formula, method, remark, result
H₃Ge–Cl bond insertion by BCl, "MP2 (Psi4, basis: jun-cc-pV(Q+d)Z)", -, E_bind of the complex 9.83 kJ/mol; barrier to insertion 31.31 kJ/mol; overall reaction energy -289.88 kJ/mol
"As for Si in the film (site 11, with 4 Ti and 4 Si as neighbours) at a contact of amorphous Ti0.50Si0.50 on Si, sample 11", "PET-MAD (a learned potential, unrelaxed)", -, dopant segregation energy referenced to the bulk 0.411 eV
"Si(111)/SiO₂ interface (model A, ε = +2.5%) with Si hopping via O-Si⁴⁺-O around site 29 (θ(Si-O-Si) = 148°, 131°)", PET-MAD (a learned potential), -, E_form vs. the atom in crystalline Si 2.41 eV; hopping barrier 2.96 eV
oxygen on the (111) face of palladium after a 30-langmuir dose of O₂ at 400 K, kinetic Monte Carlo on BEEF-vdW (VASP), -, atomic oxygen coverage Θ 0.001 ML
"Ga_Ge at the a-Ti₀.₅₀Ge₀.₅₀/Ge contact (plane 3, site 1, 4 Ge neighbours, sample 2)", "a tunnelling model on r²SCAN (VASP, relaxed)", -, log₁₀ of contact resistivity ρ_c in Ω-cm² -9.28
O on Y(0001) under -2.5% strain, PET-MAD (a learned potential), -, "O chemisorption energy at 1/4 ML -7.24 eV; ΔE_ads(O, 1/4 → 1/2 ML) -7.10 eV; adsorption energy E_ads of the O added between 1/2 and 1 ML -7.34 eV; surface-normal vibrational wavenumber of O at 1/4 ML 365 cm⁻¹"
"Si hopping along O-Si⁴⁺-S(for O) at a Si(001)/SiO2 interface, model A (around 32: Si-O-Si 167° and 165°) at +0.7% strain", PET-MAD (a learned potential), -, E_form vs. the atom in crystalline Si 3.96 eV; hopping barrier 0.456 eV
O on W(110) under +2% strain, the mean of r²SCAN and BEEF-vdW, -, "O chemisorption energy at 1/4 ML -4.21 eV; ΔE_ads(O, 1/4 → 1/2 ML) -4.16 eV; adsorption energy E_ads of the O added between 1/2 and 1 ML -3.63 eV; work-function change Δφ at 1/4 monolayer -0.056 eV; surface-normal vibrational wavenumber of O at 1/4 ML 490 cm⁻¹; energy of surface–subsurface layer interchange in the presence of chemisorbed O 0.00 eV per atom"
"In_Si in layer 1 of the a-Ti₀.₅₀(Si,Ge)0.50/Si₀.₅Ge₀.₅ contact (wide sample 9, site 2, coordination: 1 Ti, 1 Ge, 3 Si)", "r²SCAN (our DFT code, unrelaxed)", -, dopant segregation energy referenced to the bulk -0.684 eV; electron barrier height shift 0.058 eV
"oxygen on Co(0001), after 3 L of O2 at 350 K", kinetic Monte Carlo on PET-MAD (a learned potential), -, atomic oxygen coverage Θ 0.47 ML
Ru (112̄4) grain boundary with C at interstitial site 1 and substitutional S at the tight site, PET-MAD (a learned potential), -, average segregation energy per defect -0.682 eV; grain boundary excess volume 0.803 Å
O on Tc(0001) under -3% strain, PET-MAD (a learned potential), -, "O chemisorption energy at 1/4 ML -4.46 eV; ΔE_ads(O, 1/4 → 1/2 ML) -4.27 eV; adsorption energy E_ads of the O added between 1/2 and 1 ML -3.88 eV; surface-normal vibrational wavenumber of O at 1/4 ML 525 cm⁻¹"
O* on the Re(0001)-supported Co monolayer with -3% applied strain, "r²SCAN (VASP, four layers)", may be unconverged, work-function change Δφ at 1/4 monolayer 0.65 eV
"oxygen migration along O–Si⁴⁺–O in amorphous SiO₂ under +1.5% strain (model G, site 75, Si–O–Si angles of 133° and 170°)", PET-MAD (a learned potential), -, energy difference for the hop (final minus initial) -0.606 eV; hopping barrier 1.61 eV
Σ13(134) boundary of Cu with C segregated to both interstitial position 1 and the compact substitutional site, r2SCAN meta-GGA, -, average segregation energy per defect -1.31 eV; grain-boundary energy γ_GB -0.326 J m-2; grain boundary excess volume 0.622 Å
"Na hopping along O-Si⁴⁺-O in amorphous SiO2, model D (around 18: Si-O-Si 116° and 148°)", HSE06 hybrid DFT, -, E_form vs. the atom in crystalline Si -2.10 eV; energy difference for the hop (final minus initial) 0.433 eV; hopping barrier 3.71 eV
O₂ on a Rh monolayer on Ir(111) under -4.5% strain with 1/2 ML of preadsorbed O, BEEF-vdW (VASP), -, E_a for O₂ dissociation 0.77 eV; O₂ dissociative chemisorption energy -0.229 eV; surface work function φ prior to O₂ adsorption 6.66 eV
"a-Ti₀.₅₀(Si,Ge)0.50/Si₀.₅Ge₀.₅ (wide contact sample 6, dopant: B on Ge, plane 4, site 6, NN: 2 Ge, 2 Si)", "r²SCAN (VASP, relaxed)", -, dopant segregation energy referenced to the bulk -0.0861 eV; electron barrier height shift 0.377 eV; ΔV (doped − undoped) -16.8 Å3
"sample 12 of Si₀.₅Ge₀.₅ contacted by amorphous Ti₀.₅₀(Si,Ge)0.50 with the Si atom at site 1 of plane 1 (adjacent to 2 Ge and 2 Si) replaced by As", "r²SCAN (our DFT code, unrelaxed)", -, dopant segregation energy referenced to the bulk -0.945 eV; electron barrier height shift -0.469 eV
"In_Si at the a-Ni₀.₅₀Si₀.₅₀/Si contact (plane 4, site 4, 4 Si neighbours, sample 3)", "r²SCAN (VASP, relaxed, spin orbit: False)", -, dopant segregation energy referenced to the bulk -0.127 eV; electron barrier height shift 0.335 eV; ΔV (doped − undoped) 4.88 Å3
Mo Σ5(310) GB + S_i (site 1) + S_i (site 3), "LDA (Quantum ESPRESSO, on a learned potential's structure)", -, average segregation energy per defect -2.04 eV; grain-boundary energy γ_GB -2.49 J m-2
"As migration in charge state +1 along the Si⁰–Si²⁺–O path at the Si(110)/SiO₂ interface (model A, entry 40, Si–Si bond length 2.33 Å, Si–O–Si bond angle 145°)", "HSE06 (CP2K, on a learned potential's structure)", -, energy difference for the hop (final minus initial) 1.75 eV; hopping barrier 2.46 eV
"Sb for Si in plane 3 (site 1, with 1 Ge and 3 Si as neighbours) at a contact of amorphous Ti0.33(Si,Ge)0.67 on Si0.5Ge0.5, sample 3", "r²SCAN (VASP, relaxed)", -, dopant segregation energy referenced to the bulk -0.411 eV; electron barrier height shift -0.751 eV; ΔV (doped − undoped) 6.41 Å3
Rh Σ5(210) grain boundary with B at interstitial site 1, "PET-MAD (a learned potential, grain ang: 18, relaxed ang: 12)", -, average segregation energy per defect -1.10 eV; grain-boundary energy γ_GB 0.287 J m-2; grain boundary excess volume 0.545 Å
"interstitial Ga in the amorphous film of an a-Ti₀.₃₃(Si,Ge)0.67/Si₀.₅Ge₀.₅ contact (site 1, 4 Ge and 1 Si neighbors, sample 1)", "a tunnelling model on r²SCAN (VASP, relaxed)", -, log₁₀ of contact resistivity ρ_c in Ω-cm² -9.16
"C hopping along O-Si⁴⁺-O at a Si(001)/SiO2 interface, model B (around 12: Si-O-Si 138° and 133°) at +4.0% strain", PET-MAD (a learned potential), -, E_form vs. the atom in crystalline Si 4.89 eV; energy difference for the hop (final minus initial) -0.755 eV
O on 2 ML V/Fe(110) under -0.8% strain, BEEF-vdW (VASP), -, "O chemisorption energy at 1/4 ML -4.80 eV; ΔE_ads(O, 1/4 → 1/2 ML) -3.78 eV; adsorption energy E_ads of the O added between 1/2 and 1 ML -2.75 eV"
"Se-doped a-Ti₀.₃₃(Si,Ge)0.67/Si₀.₅Ge₀.₅ contact (sample 2, dopant on Ge site 3 in plane 1, next to 1 Ti, 2 Ge and 1 Si)", HSE06 + spin-orbit coupling, -, dopant segregation energy referenced to the bulk -1.63 eV; electron barrier height shift -0.682 eV
O on Ir(111) under -5% strain, r²SCAN (VASP), -, "O chemisorption energy at 1/4 ML -1.45 eV; ΔE_ads(O, 1/4 → 1/2 ML) -0.923 eV; work-function change Δφ at 1/4 monolayer 0.48 eV; surface-normal vibrational wavenumber of O at 1/4 ML 554 cm⁻¹"
Σ5(310) Cu grain boundary with C at interstitial site 1 and S at the loose substitutional site, "LDA (SIESTA, on a learned potential's structure, single-ζ)", -, specific resistance 1.155 fΩ m²
Cu Σ9(114) GB (structure 2) + S_i (site 2), PET-MAD (a learned potential), -, average segregation energy per defect 0.161 eV; grain boundary excess volume 0.743 Å
the insertion of Ga(OH) into H3Si-SnH3, MP2 (Psi4), -, barrier to insertion 127.54 kJ/mol; overall reaction energy -36.42 kJ/mol; singlet–triplet splitting of the attacking species 347.91 kJ/mol